DFT results

Within r2SCAN meta-GGA, the (0001) surface of La2Rh3Cu [R-3m] (remark: perhaps lowered by a distortion) is found to have a surface energy of 1.35 J/m2.
La<sub>16</sub>Mo<sub>7</sub>TeO<sub>48</sub> [Cm, #8] was studied in HSE06 hybrid DFT, where its volume equals 16.1 Å³/atom.